When Pd2Co3Ge2Si3 (Cmmm, No. 65) (4 GPa) is calculated with DFT-PBEsol, the density of states within about 0.2 eV of the Fermi level is 0.522 states/eV per atom.
When In2AuPd2 (P3m1, No. 156) is calculated with DFT-r2SCAN, the density of states within about 0.2 eV of the Fermi level is 0.368 states/eV per atom.
When Ga2Sn2Te5 (P-3m1, No. 164) is calculated with rev-vdW-DF2 (remark: doubtful), the density of states within about 0.2 eV of the Fermi level is 0.480 states/eV per atom.
We ran RPBE on TiVCN (R3m, No. 160) (under uniaxial strain of +2% in the [1-100] direction, other dimensions fixed) and found that its density of states within about 0.2 eV of the Fermi level is 0.431 states/eV per atom and its mean Fermi velocity is 4.248 10⁵ m/s.
When PtNi3SiGe3 (Pm) (+1.6% biaxial strain in the (001) plane) is calculated with LDA (VWN), the density of states within about 0.2 eV of the Fermi level is 0.298 states/eV per atom.
When SnIn2CdO6 (P-6m2, No. 187) is calculated with PBE+D3(BJ), the density of states within about 0.2 eV of the Fermi level is 0.100 states/eV per atom.
We ran DFT-PBE on fluorite-type CuAl2 (Fm-3m, No. 225) and found that its density of states within about 0.2 eV of the Fermi level is 0.285 states/eV per atom, its mean Fermi velocity is 11.44 10⁵ m/s and its energy relative to the I4/mcm structure is -25.39 meV/atom.
When CdSiSb2 (P4/mmm, No. 123) (in the unit cell of CuSiSb2) is calculated with rSCAN, the density of states within about 0.2 eV of the Fermi level is 0.440 states/eV per atom.
We ran PW91 on MnPtAgAl (F-43m) and found that its density of states within about 0.2 eV of the Fermi level is 0.455 states/eV per atom, its mean Fermi velocity is 6.341 10⁵ m/s, its spin polarisation near the Fermi level is -27.70 % and its largest spin moment on one atom is 3.706 μB.
We ran DFT (LDA) on a sheet of HfZrBi2Br2 (+0.5% biaxial strain in its plane) and found that its density of states within about 0.2 eV of the Fermi level is 0.511 states/eV per atom.
When α-Zr (P63/mmc) (+2% uniaxial strain along [11-20], other dimensions held) is calculated with AM05, the density of states within about 0.2 eV of the Fermi level is 1.056 states/eV per atom and the mean Fermi velocity is 3.179 10⁵ m/s.
We ran DFT-PBE on InAuSb2 (P3m1) and found that its density of states within about 0.2 eV of the Fermi level is 0.537 states/eV per atom, its mean Fermi velocity is 6.418 10⁵ m/s, its shear modulus (Hill average) is 4.52 GPa, its Young's modulus (Hill average) is 13.09 GPa, its elastic constant C11 is 41.90 GPa and its elastic constant C12 is 38.37 GPa.